Computed values

With PET-MAD-S 1.6 (machine-learned potential), we obtain for NbV6Mo2 (C2/m) a bulk modulus of 159 GPa.

With PET-MAD-S 1.6 (machine-learned potential), we obtain for monoclinic Cu2GeHgS3Te (No. 8) a bulk modulus of 63 GPa.

With DFT-PBEsol, we obtain for L10 HgPd a bulk modulus of 145 GPa.

With PET-OMAD-S+D3(BJ) (machine-learned potential), we obtain for KRbCdCl2Br2 (Cmcm) a bulk modulus of 24 GPa.